Simulation summary

Al2WO6 in P-31m, No. 162, pressure: 2.5 GPa by TASK -> theoretical smallest direct gap 3.794 eV
TaRuCu in I4mm, No. 107 by r2SCAN+SOC -> mean atomic volume 14.5 Å^3/atom
RbCaH2F in P4/mmm, No. 123, uniaxially strained by -0.8% along [100] by PBEsol -> minimum optical phonon frequency ω_min at the Γ point (imaginary modes negative) 66.77 cm⁻¹, average high-frequency dielectric constant 2.899, orientationally averaged refractive index in the long-wavelength limit 1.703
FeGa2O4 in P-3m1, No. 164 by r2SCAN+rVV10 -> formation enthalpy -1.82 eV per atom
KAuSe2 in P4/mbm, No. 127 by HISS -> theoretical bandgap energy 2.10 eV
Si2CGe in P6_3mc, No. 186, -2.25% isotropic strain within the (0001) plane by GFN1-xTB (tight binding) -> mean density of states in a window of roughly ±0.2 eV centred on EF 0.092 states/eV per atom, elastic strain energy 12.61 meV/atom, average of the two in-plane principal stresses (tension taken as positive) -5.394 GPa
Cd4SnS5 in I4/mmm, No. 139 by r2SCAN+SOC -> mean atomic volume 21.1 Å^3/atom
CaMgGa3 in I-4m2, No. 119 by vdW-DF3-opt1 -> mean density of states in a window of roughly ±0.2 eV centred on EF 0.246 states/eV per atom